{"compound": "I2 Se1", "space_group": "P4₂/mnm", "method": "rev-vdW-DF2", "hole effective mass m_h* harmonically averaged over directions [m₀]": 0.862, "elastic stiffness constant C11 [GPa]": 13.57, "elastic stiffness constant C12 [GPa]": 12.43, "elastic stiffness constant C13 [GPa]": 3.77, "elastic stiffness constant C33 [GPa]": 47.77}
{"compound": "O6 Si2 Sn1", "space_group": "C222", "method": "DFT (PBEsol)", "remark": "doubtful", "hole effective mass m_h* harmonically averaged over directions [m₀]": 1.918}
{"compound": "Ga4Te2SeS", "space_group": "P3m1", "method": "r²SCAN+D3(BJ)", "hole effective mass m_h* harmonically averaged over directions [m₀]": 0.212}
{"compound": "Ge1 Si2", "space_group": "I4̄m2", "system": "-1% uniaxial strain along [001]", "method": "GFN1-xTB (tight binding)", "hole effective mass m_h* harmonically averaged over directions [m₀]": 0.257, "energy relative to the unstrained structure [meV/atom]": 0.562, "uniaxial normal stress (compression negative) [GPa]": -0.777}
{"compound": "Al3 As2 Sb1", "space_group": "P3m1", "method": "DFT (PBE)", "hole effective mass m_h* harmonically averaged over directions [m₀]": 0.233}
{"compound": "Hf2N2O", "space_group": "P-3m1", "method": "TPSS", "hole effective mass m_h* harmonically averaged over directions [m₀]": 0.306}
{"compound": "ordered SrHf₀.₅Ti₀.₅O₃", "space_group": "P4/mmm", "system": "at 12 GPa", "method": "r2SCAN meta-GGA", "remark": "doubtful", "hole effective mass m_h* harmonically averaged over directions [m₀]": 1.188}
{"compound": "Mg1 Pb1 S1 Se1", "space_group": "P3m1", "method": "WC", "hole effective mass m_h* harmonically averaged over directions [m₀]": 0.590}
{"compound": "Nb1 O4 Sc1", "space_group": "P4̄m2", "system": "on the lattice of YNbO4", "method": "DFT (PBEsol)", "remark": "doubtful", "hole effective mass m_h* harmonically averaged over directions [m₀]": 1.761}
{"compound": "cubic perovskite RbZnF3", "space_group": "Pm-3m", "method": "PW91", "remark": "doubtful", "hole effective mass m_h* harmonically averaged over directions [m₀]": 1.239}
{"compound": "K1 Ni1 P1 S4", "space_group": "P4₂/mnm", "system": "+2% biaxial strain in the (001) plane", "method": "r2SCAN meta-GGA", "remark": "doubtful", "hole effective mass m_h* harmonically averaged over directions [m₀]": 4.412}
{"compound": "In2GeSiO7", "space_group": "Cm", "method": "SCAN", "remark": "doubtful", "hole effective mass m_h* harmonically averaged over directions [m₀]": 1.828}
{"compound": "HfTi3O8", "space_group": "Cmmm", "system": "+4.5% biaxial strain in the (010) plane, other dimensions held", "method": "DFT (PBE)", "hole effective mass m_h* harmonically averaged over directions [m₀]": 2.804, "energy relative to the unstrained structure [meV/atom]": 73.07, "average in-plane stress (tensile positive) [GPa]": 21.18}
{"compound": "ordered Sn₀.₇₅Si₀.₂₅O₂", "space_group": "Cmmm", "system": "+3% biaxial strain in the (100) plane", "method": "BLYP", "hole effective mass m_h* harmonically averaged over directions [m₀]": 1.755}
{"compound": "Ge2 N4 Sn1", "space_group": "R3m", "method": "DFT (PBEsol)", "remark": "doubtful", "hole effective mass m_h* harmonically averaged over directions [m₀]": 1.135}
{"compound": "Si5 Sn1", "space_group": "P2₁/m", "system": "+2% biaxial strain in the (001) plane, other dimensions held", "method": "WC", "remark": "doubtful: the gap is so narrow that the bands may be inverted", "hole effective mass m_h* harmonically averaged over directions [m₀]": 0.228}
{"compound": "ordered LiTa₀.₅Nb₀.₅O₃", "space_group": "P4/m", "method": "DFT (PBEsol)", "hole effective mass m_h* harmonically averaged over directions [m₀]": 1.771}
{"compound": "PbZnGeSe4", "space_group": "I-4", "method": "DFT (PBEsol)", "hole effective mass m_h* harmonically averaged over directions [m₀]": 0.848}
{"compound": "anti-CdCl2-type Cs₂O", "system": "-1.2% biaxial strain in the (0001) plane", "method": "DFT (PBE)", "remark": "doubtful", "hole effective mass m_h* harmonically averaged over directions [m₀]": 2.564}
{"compound": "P2 Se5", "space_group": "Fdd2", "system": "+1.2% biaxial strain in the (100) plane", "method": "optB88-vdW", "remark": "doubtful: the gap is so narrow that the bands may be inverted", "hole effective mass m_h* harmonically averaged over directions [m₀]": 1.054}
{"compound": "Ge1 N4 Si2", "space_group": "Cc", "system": "-1% biaxial strain in the (001) plane", "method": "GFN1-xTB (tight binding)", "remark": "doubtful", "hole effective mass m_h* harmonically averaged over directions [m₀]": 2.682}
{"compound": "ordered Ga₀.₆Al₀.₄P₀.₈As₀.₂", "space_group": "Cm", "system": "+3% uniaxial strain along [001]", "method": "DFT-LDA", "hole effective mass m_h* harmonically averaged over directions [m₀]": 0.229}
{"compound": "Ga1 In2 O6 Sc1", "space_group": "R3", "system": "+2% uniaxial strain along [1-100]", "method": "DFT-LDA", "remark": "doubtful", "hole effective mass m_h* harmonically averaged over directions [m₀]": 1.950}
{"compound": "Li2 Nb2 O7 Sr1", "space_group": "I4/mmm", "system": "+3% biaxial strain in the (001) plane", "method": "DFT (PBEsol)", "remark": "doubtful: the differences between the cells may be largely numerical noise or rounding", "hole effective mass m_h* harmonically averaged over directions [m₀]": 1.775}
{"compound": "ordered WSe₁.₅Te₀.₅", "space_group": "Imm2", "method": "DFT (PBE)", "remark": "doubtful", "hole effective mass m_h* harmonically averaged over directions [m₀]": 0.887}
{"compound": "wurtzite AlN", "space_group": "P63mc", "system": "-1.6% uniaxial strain along [11-20]", "method": "DFT (PBEsol)", "hole effective mass m_h* harmonically averaged over directions [m₀]": 0.725, "energy relative to the unstrained structure [meV/atom]": 2.783, "uniaxial normal stress (compression negative) [GPa]": -5.288}
{"compound": "S1 Se1 W1", "system": "isolated sheet, +4% uniaxial strain along a shortest lattice vector", "method": "GFN1-xTB (tight binding)", "remark": "doubtful", "hole effective mass m_h* harmonically averaged over directions [m₀]": 0.710}
{"compound": "O5 Ta2", "space_group": "Cmmm", "system": "+1.5% uniaxial strain along [010]", "method": "DFT (PBEsol)", "hole effective mass m_h* harmonically averaged over directions [m₀]": 2.216, "energy relative to the unstrained structure [meV/atom]": 2.449, "uniaxial normal stress (compression negative) [GPa]": 3.932}
{"compound": "InAl2Sb3", "space_group": "P3m1", "method": "r2SCAN meta-GGA", "hole effective mass m_h* harmonically averaged over directions [m₀]": 0.156, "isotropic shear modulus μ (Hill approximation) [GPa]": 28.59, "Young's modulus E in the Hill approximation [GPa]": 72.42, "elastic stiffness constant C11 [GPa]": 94.50, "elastic stiffness constant C12 [GPa]": 32.61}
{"compound": "Ba2ZrTiO6", "space_group": "Amm2", "system": "+1.5% biaxial strain in the (001) plane", "method": "DFT (PBEsol)", "remark": "doubtful", "hole effective mass m_h* harmonically averaged over directions [m₀]": 1.278}
{"compound": "Ge3SiO8", "space_group": "Cmmm", "system": "+1.5% biaxial strain in the (001) plane", "method": "TASK", "hole effective mass m_h* harmonically averaged over directions [m₀]": 1.340}
{"compound": "Ge2 Ni1 Pt1 Zr2", "space_group": "P4̄m2", "method": "DFT (PBE)", "hole effective mass m_h* harmonically averaged over directions [m₀]": 0.478}